DFT results

ωB97X-D3(BJ) gives the transition state for the gas-phase ligand-exchange reaction TaI5 + SiCl4 → TaClI4 + SiCl3I (singlet path) an interatomic distance R(Ta-I) of the cleaving bond of 2.81 Å, a Mayer bond order (MBO) of the Ta–I bond being broken of 0.72, an interatomic distance R(Si-Cl) of the cleaving bond of 2.28 Å, a Mayer bond order (MBO) of the Si–Cl bond being broken of 0.75, a distance between the Ta and Cl atoms of the bond being made of 2.58 Å and a Mayer bond order of the forming Ta-Cl bond of 0.54.
ωB97X-D3(BJ) predicts that the gas-phase conversion of Ta(CH3)2Cl2I to Ta(CH3)Cl2I2 via protonolysis by HI with release of CH4 has a Ta-I distance (new bond, first product) of 2.62 Å, a Mayer's bond order for the new tantalum-iodine bond in the first-listed product of 1.22, a partial atomic charge (Hirshfeld) on Ta in product 1 of 0.51 e, a length of the newly formed H–C bond in the second product of 1.10 Å and a Mayer bond index for the H-C bond formed in the second product of 1.00.